Simulation summary

Tantalum on an aluminum site at a coherent twin boundary (CTB) on (111) in Al3 Sc1 (space group Pm-3m) (mirror twin, relative to the corresponding bulk site) was studied in r2SCAN (VASP) (remark: not checked against measurements), where its site energy (0.0 Å from the fault's middle, beside 8 Al and 4 Sc) equals -0.009 eV, its site energy (2.3 Å from the fault's middle, beside 8 Al and 4 Sc) equals -0.082 eV and its site energy (4.7 Å from the fault's middle, beside 8 Al and 4 Sc) equals 0.019 eV.